Simulation summary

MoZrSe3Te in Pm, #6 / LDA / DOS within ~0.2 eV of EF 0.664 states/eV per atom
Ni3Tl2Se2 in R-3m, #166 / GGA-PBEsol / DOS within ~0.2 eV of EF 0.664 states/eV per atom
In2Pb7 in P-31m, #162, in the unit cell of In2Sn7 / r²SCAN / DOS within ~0.2 eV of EF 0.382 states/eV per atom
TiAuAg in I4mm, on the lattice of ScAuAg / GGA-PBEsol / DOS within ~0.2 eV of EF 0.640 states/eV per atom / mean Fermi speed 2.252 10⁵ m/s / degree of spin polarisation around EF 39.76 % / stiffness matrix element C11 102.1 GPa / stiffness matrix element C12 111.4 GPa / stiffness matrix element C13 65.57 GPa
LiCoN in Pmn21, #31, (010) in-plane biaxial strain of +4.5% / WC / DOS within ~0.2 eV of EF 0.593 states/eV per atom
CoPt6Sn in P4/mmm, #123 / AM05 / DOS within ~0.2 eV of EF 1.161 states/eV per atom / degree of spin polarisation around EF -41.09 % / largest local spin magnetic moment μ_spin 2.240 μB
LaPt2Zn2 in I4/mmm, #139 / PBEsol+SOC / DOS within ~0.2 eV of EF 0.455 states/eV per atom
Rh7Al in Fm-3m, -1.5% biaxial strain in the (001) plane / LDA / DOS within ~0.2 eV of EF 0.983 states/eV per atom
PuSi in Fm-3m, #225 / PBEsol+SOC (remark: not the ground state) / DOS within ~0.2 eV of EF 3.311 states/eV per atom / largest local spin magnetic moment μ_spin 4.192 μB / maximum magnitude of the site-projected orbital moment 3.122 μB / energy relative to the Pnma phase 380.6 meV per atom
Ru7RhNi2 in P3m1 / HSE / DOS within ~0.2 eV of EF 0.682 states/eV per atom
ordered SnSe0.5Te0.5 in Pmn21, #31, in the unit cell of Ge2SeTe / rev-vdW-DF2 / DOS within ~0.2 eV of EF 0.090 states/eV per atom
NpAsTe in P4/nmm, +3% uniaxial strain along [001] / HSE / DOS within ~0.2 eV of EF 0.678 states/eV per atom / degree of spin polarisation around EF 79.92 % / largest local spin magnetic moment μ_spin 3.355 μB
HgRu2P in Cmcm, #63 / LAK / DOS within ~0.2 eV of EF 0.715 states/eV per atom
YFeGa in P4/nmm, #129, (110) in-plane biaxial strain of -1% / GGA-PBEsol / DOS within ~0.2 eV of EF 0.795 states/eV per atom / E(ε) − E(0) 2.397 meV per atom / average in-plane stress (tensile positive) -1.962 GPa
HfTaCoSi2 in I-4m2 / r²SCAN / DOS within ~0.2 eV of EF 0.473 states/eV per atom / degree of spin polarisation around EF 4.73 % / largest local spin magnetic moment μ_spin 1.456 μB
Rb2AgF5 in P4/mmm, #123, ε_[100] = -1.5%, uniaxial / PBEsol+D3(BJ) / DOS within ~0.2 eV of EF 0.626 states/eV per atom